Simulation summary

sodium cuprate(III) (NaCuO2) (No. 38) was studied in r²SCAN+U, where its shear modulus μ equals 27 GPa and its Young's modulus equals 72 GPa. Sr3Ta2Si2N8 (No. 29) was studied in r²SCAN, where its shear modulus μ equals 51 GPa and its Young's modulus equals 129 GPa. Nb2Mo2SiC3 (No. 194) was studied in r²SCAN, where its shear modulus μ equals 144 GPa and its Young's modulus equals 365 GPa. La2ZnO2 (No. 139) was studied in r²SCAN, where its shear modulus μ equals 22 GPa and its Young's modulus equals 58 GPa. Ni6O7 (No. 2) was studied in r²SCAN+U, where its shear modulus μ equals 93 GPa and its Young's modulus equals 237 GPa. Within PBEsol, BaCdSiS4 (Ama2) is found to have a shear modulus μ of 17 GPa and a Young's modulus of 44 GPa. Sc2GaGeO2 (No. 123) was studied in PBEsol, where its shear modulus μ equals 35 GPa and its Young's modulus equals 93 GPa. Within r²SCAN, Al4Si4C7 (No. 166) is found to have a shear modulus μ of 157 GPa and a Young's modulus of 371 GPa. Within r²SCAN+rVV10, BiMgCdAlTe2 (No. 186) is found to have a shear modulus μ of 17 GPa and a Young's modulus of 44 GPa. Li4Al8Nb3VN16 (No. 4) was studied in r²SCAN, where its shear modulus μ equals 77 GPa and its Young's modulus equals 196 GPa. Within r²SCAN+rVV10, Ag2SiS3 (No. 44) is found to have a shear modulus μ of 12 GPa and a Young's modulus of 33 GPa. TlAu3Ga2O6 (P63/mcm) was studied in r²SCAN, where its shear modulus μ equals 45 GPa and its Young's modulus equals 122 GPa. BeW6O12 (No. 146) was studied in r²SCAN, where its shear modulus μ equals 90 GPa and its Young's modulus equals 225 GPa. Ba2Si3O6(TeO3)2 (No. 198) was studied in r²SCAN, where its shear modulus μ equals 47 GPa and its Young's modulus equals 118 GPa. CsYCd2Te4 (C2/m) was studied in r²SCAN+rVV10, where its shear modulus μ equals 13 GPa and its Young's modulus equals 31 GPa. Within r²SCAN, SrRhGa4Si2 (No. 123) is found to have a shear modulus μ of 29 GPa and a Young's modulus of 79 GPa. Within r²SCAN, CdInPS (No. 156) is found to have a shear modulus μ of 25 GPa and a Young's modulus of 67 GPa. Within PBEsol, CdZr4N6 (C2/m) is found to have a shear modulus μ of 100 GPa and a Young's modulus of 252 GPa. CaLaSiI3 (No. 164) was studied in r²SCAN, where its shear modulus μ equals 6 GPa and its Young's modulus equals 17 GPa. Within r²SCAN, Hf2CoCuSn2 (No. 122) is found to have a shear modulus μ of 81 GPa and a Young's modulus of 201 GPa. Within r²SCAN, Y3Cu3O8 (P21) is found to have a shear modulus μ of 57 GPa and a Young's modulus of 149 GPa. Within r²SCAN+rVV10, Mg3ZnGe4As8 (No. 81) is found to have a shear modulus μ of 32 GPa and a Young's modulus of 81 GPa. Dy4ScS7 (No. 12) was studied in r²SCAN+rVV10, where its shear modulus μ equals 46 GPa and its Young's modulus equals 117 GPa. Be19CrO20 (No. 131) was studied in r²SCAN+U, where its shear modulus μ equals 151 GPa and its Young's modulus equals 369 GPa. Cs5OsTa4OF29 (No. 1) was studied in r²SCAN+rVV10, where its shear modulus μ equals 8 GPa and its Young's modulus equals 21 GPa. Ba2RuC18H18Cl6 (No. 147) was studied in r²SCAN+rVV10, where its shear modulus μ equals 33 GPa and its Young's modulus equals 80 GPa. TiNb2SbTe6 (Fmm2) was studied in r²SCAN, where its shear modulus μ equals 65 GPa and its Young's modulus equals 157 GPa. Tl3Al5As8 (No. 81) was studied in r²SCAN+rVV10, where its shear modulus μ equals 35 GPa and its Young's modulus equals 89 GPa. NbV2O3 (No. 123) was studied in r²SCAN, where its shear modulus μ equals 134 GPa and its Young's modulus equals 336 GPa. L12 VNi3 (No. 221) was studied in r²SCAN, where its shear modulus μ equals 91 GPa and its Young's modulus equals 241 GPa. 6H hexagonal perovskite Ba3Cr2MoO9 was studied in r²SCAN+U, where its shear modulus μ equals 85 GPa and its Young's modulus equals 213 GPa. Within r²SCAN, NbMo2Ge2 (No. 127) is found to have a shear modulus μ of 65 GPa and a Young's modulus of 176 GPa.